Calculations on the reaction [C2H3O2]* + Mo(NtBu)2(NMe2)2 → NMe2* + [C2H3O2]Mo(NtBu)2(NMe2) (Mo(NtBu)2(NMe2)2 = bis(tert-butylimido)bis(dimethylamido)molybdenum) at a full inhibitor layer of acetic acid (bound by AcOH + OH* → C2H3O2* + H2O; 3.4 per nm²), less one molecule per cell, on a-SiO2 (4.1 OH/nm²) (supercell area 1.45 nm², p_gas = 10 Pa) with transition-state theory on r2SCAN+rVV10 (remark: not checked against measurements; an unconfirmed saddle; one patch of a glass that a learned potential made; the separated products may be too high; the slab has a lower form; with estimated vibrations) yield a log10 of the net turnover frequency in s⁻¹ at 150 °C, neglecting competing reactions of -4.0, a log10 of the net turnover frequency in s⁻¹ at 250 °C, neglecting competing reactions of -3.9 and a log10 of the net turnover frequency in s⁻¹ at 350 °C, neglecting competing reactions of -3.8.